Simulation summary

breaking of the Si–P bond of cluster SiF₃–PH₂ (model of phosphorus-doped Si) by HF₂⁻ ions in water, associative pathway, 3 additional explicit waters, etchant concentration 1 mol/L by ωB97M-V/C-PCM//B3LYP-D4 (remark: this method missed its lab check; in ωB97M-V/SMD it lies below a neighboring minimum, so is no barrier from that side) => free energy of the Si–P bond-breaking transition state TS4 relative to the isolated reactants at 25 °C -108.4 kJ/mol
the aqueous cleavage of the Si-O bond of SiF3-OAl(OH)2(H2O) (a cluster model of a silicate of Al) by HF, 3 further explicit waters, etchant at 1 mol/L, associative path by ωB97M-V/C-PCM//B3LYP-D4 (remark: this method missed its lab check; in ωB97M-V/SMD it lies below a neighboring minimum, so is no barrier from that side; includes the metal's uptake of water; the metal may hold too few waters; forms with a further bridge, which can be much lower, were left out) => ΔG‡ of TS4 (H transfer) measured from the separated reactants at 25 °C -25.4 kJ/mol
F⁻ attack on a Si(OH)F₂-OSiH₃ cluster representing SiO₂ with Si–O bond rupture in aqueous medium, associative pathway, 4 additional explicit waters, etchant concentration 1 mol/L by LC-ωPBE-D3(BJ)/SMD//B3LYP-D4 (remark: this method missed its lab check; in ωB97M-V/SMD it lies below a neighboring minimum, so is no barrier from that side) => ΔG‡ of TS4 (H transfer) measured from the separated reactants at 25 °C 42.1 kJ/mol
the aqueous cleavage of the Si-O bond of SiF3-OSiH3 (a cluster model of SiO2) by HF2⁻, 2 further explicit waters, etchant at 1 mol/L, associative path by r²SCAN-D4/SMD//B3LYP-D4 (remark: this method missed its lab check) => free energy of the Si–O bond-breaking transition state TS4 relative to the isolated reactants at 25 °C -25.3 kJ/mol, Gibbs energy ΔG of the post-reactive complex relative to the reactants at infinite separation (25 °C) -46.5 kJ/mol
the aqueous cleavage of the Si-Si bond of SiH2F-SiH3 (a cluster model of silicon) by NH2O⁻, 3 further explicit waters, etchant at 1 mol/L, associative path by ωB97M-V/SMD//B3LYP-D4 (remark: this method missed its lab check) => ΔG‡ of TS4 (H transfer) measured from the separated reactants at 25 °C -13.7 kJ/mol, Gibbs energy ΔG of the post-reactive complex relative to the reactants at infinite separation (25 °C) -150.3 kJ/mol
NH₂O⁻ attack on SiF₃-H in water leading to Si–H cleavage, associative pathway, 3 additional explicit waters, etchant concentration 1 mol/L by LC-ωPBE-D3(BJ)/SMD//B3LYP-D4 (remark: this method missed its lab check) => Gibbs energy of the fourth transition state relative to the separated reactants (Si-H breaks and H transfer, 25 °C) -38.9 kJ/mol, Gibbs energy ΔG of the post-reactive complex relative to the reactants at infinite separation (25 °C) -151.6 kJ/mol
attack of HF₂⁻ on SiF₃-C(SiH₃)₃ (a cluster representing SiC or SiCO) with Si–C cleavage in water, associative pathway, 3 additional explicit waters, etchant concentration 1 mol/L by ωB97M-V/C-PCM//B3LYP-D4 (remark: this method missed its lab check; in ωB97M-V/SMD it lies below a neighboring minimum, so is no barrier from that side) => G_rel of the 4th TS (2 hydrogen transfers, 25 °C, zero at separated reactants) 85.2 kJ/mol
Si-N bond scission by aqueous HF in SiF₃-N(SiH₃)₂ (a model cluster for Si3N4), associative pathway, 4 additional explicit waters, etchant concentration 1 mol/L by ωB97M-V/C-PCM//B3LYP-D4 (remark: this method missed its lab check) => free energy of the Si–N bond-breaking transition state TS4 relative to the isolated reactants at 25 °C -6.7 kJ/mol, Gibbs energy ΔG of the post-reactive complex relative to the reactants at infinite separation (25 °C) -25.4 kJ/mol
Ge–N bond-breaking reaction of GeF₃-NH₂ (a cluster representing an oxidized germanium nitride surface) with F⁻ in water, associative pathway, 3 additional explicit waters, etchant concentration 1 mol/L by ωB97M-V/C-PCM//B3LYP-D4 (remark: this method missed its lab check) => ΔG(TS4) vs. separated reactants (Ge-F formation, 25 °C) -39.8 kJ/mol, G(INT4, adduct) − G(separated reactants) at 25 °C -116.3 kJ/mol, Gibbs energy change from the separated reactants to the fifth transition state (Ge–N bond rupture) at 25 °C -49.8 kJ/mol, Gibbs energy ΔG of the post-reactive complex relative to the reactants at infinite separation (25 °C) -99.8 kJ/mol
aqueous Si–O cleavage reaction between NH₂OH (reacting at its O site) and SiF₃-OSiH₃ (a molecular model of SiO₂), associative pathway, 3 additional explicit waters, etchant concentration 1 mol/L by DLPNO-CCSD(T)/CBS//B3LYP-D4 plus ωB97M-V/SMD solvation (remark: this method missed its lab check; in ωB97M-V/SMD it lies below a neighboring minimum, so is no barrier from that side) => G_rel of the 4th TS (2 hydrogen transfers, 25 °C, zero at separated reactants) 38.4 kJ/mol, G_rel (TS5, H transfer, 25 °C, zero at separated reactants) 34.2 kJ/mol
the aqueous cleavage of the Zr-O bond of Zr(OH)3-OZr(OH)3 (a cluster model of ZrO2) by HO2⁻ (keeping its O-O bond), 3 further explicit waters, etchant at 1 mol/L, a path on which the metal first binds the new group by r²SCAN-D4/SMD//B3LYP-D4 (remark: this method missed its lab check; includes the metal's uptake of water; the metal may hold too few waters; forms with a further bridge, which can be much lower, were left out) => free energy of the Zr–O bond-breaking transition state TS4 relative to the isolated reactants at 25 °C -103.0 kJ/mol, Gibbs energy ΔG of the post-reactive complex relative to the reactants at infinite separation (25 °C) -114.2 kJ/mol
Si-O bond breaking by aqueous F⁻ etchant in the SiF₃-OSn(OH)₃ cluster model of Sn silicate, associative pathway, 3 additional explicit waters, etchant concentration 1 mol/L by LC-ωPBE-D3(BJ)/SMD//B3LYP-D4 (remark: this method missed its lab check; in ωB97M-V/SMD it lies below a neighboring minimum, so is no barrier from that side; includes the metal's uptake of water; the metal may hold too few waters; forms with a further bridge, which can be much lower, were left out) => ΔG‡ of TS4 (H transfer) measured from the separated reactants at 25 °C -69.6 kJ/mol